Calculated properties

| Formula | Space group | System | Method | Remark | Result |
|---|---|---|---|---|---|
| GdNpO₄ | P4/mmm, #123 | 155Gd Mössbauer spectrum | r²SCAN | - | isomer shift against a source in SmPd3 (Gd) 0.55 mm/s; quadrupole coupling (Gd) -2.17 mm/s; field gradient Vzz (Gd) -4.93 ×10²¹ V/m²; field gradient's asymmetry (Gd) 0.00 |
| Ti₄NiZn₅ | P4/mmm, #123 | - | r²SCAN | - | site moments (Ni) 0.14 μB |
| Y2Zn | Pnma | - | r²SCAN | - | resistivity times mean free path along worst axis 83.8 ×10⁻¹⁶ Ω m² |
| BaAg₂Se₂ | C2/c, #15 | - | r2SCAN+rVV10 | - | gap slope with pressure 47.4 meV/GPa; calculated gap slope with log volume -1.99 eV; calculated least direct gap slope with log volume -2.60 eV; hydrostatic bulk modulus 42.0 GPa |
| BaAlBrCl₄ | C2/m, #12 | - | r2SCAN+rVV10 | - | distance to the next valence band 0.04 eV |
| KEuAsO₄ | P2₁/m, #11 | - | r²SCAN | - | calculated band gap 0.1 eV |
| C6H16Br6N4O4Re | P-1 | - | r2SCAN+rVV10 | - | net moment 0.1 μB/atom |
| LaRh₂Sn | P6₃/mmc, #194 | - | r²SCAN | metallic, and in good metals electrons carry most of the heat | bulk over shear modulus 2.79; longitudinal sound speed 3.84 km/s; transverse sound speed 1.89 km/s; mean sound speed 2.12 km/s; Debye temperature 229 K; minimum lattice thermal conductivity 0.55 W/(m K) |